DFT results

compound, space group, system, functional, remark, result
amorphous InGaZnO_x (In/Ga/Zn molar ratio 3/1/1), -, "O atom (bonded to 1 Ga and 2 Zn; 2.71 Å from the defect) at an O vacancy with one H 2.1 Å away (charge -1; as H on metal; the missing O was bonded to 1 In and 3 Zn; the metals nearest to the vacant site are Zn at 1.6 Å, Zn at 1.9 Å, In at 2.0 Å, Zn at 2.7 Å and Zn at 3.3 Å)", LAK on r2SCAN geometries, "such values missed their lab check; a learned potential made the glass; it may ionize in a larger cell; metals trap two of the electrons, and in HSE06 such forms are almost never as stable as charge +1; the sign means little, as η is near 1", quadrupole coupling C_Q of ¹⁷O 4.08 MHz
"first transition state in the aqueous cleavage of the Si-Si bond of SiH(OH)-Si on an edge of a ten-atom cage cut from silicon and capped with H, as on a (100) face (a cluster model of silicon) by NH2O⁻", -, "3 further explicit waters, etchant at 1 mol/L, associative path; at this point: Si-O forms and H transfer", B3LYP-D4/C-PCM, -, Si-Si distance (bond to the leaving group) 2.350 Å; magnitude of the imaginary frequency 106 cm-1; Si-O distance (forming bond) 2.532 Å; angle between the forming bond and the bond to the leaving group 84 degrees
ScAl, No. 221, "palladium diffusion via vacancies, Sc-site substitutional–vacancy pair, vacancy also on the Sc site", optB86b-vdW on r2SCAN geometries, "the same calculation in r2SCAN missed its lab check; the whole cell distorts, so it may depend on the cell's size; may not be converged with the cell's size; an upper bound", activation energy of diffusion at a fixed vacancy concentration 1.45 eV
bare Ir(111) surface, -, "ordered monolayer of the phosphonic acid C18H39O3P (R-PO(OH)2 → RPO3H* + ½ H2, R = octadecyl), 5.24 molecules/nm², 1 per cell", optB88-vdW on rev-vdW-DF2 geometries, this kind of calculation missed its lab check; such changes were mostly too negative; noisy by about 0.05 eV, change in work function on coating -2.66 eV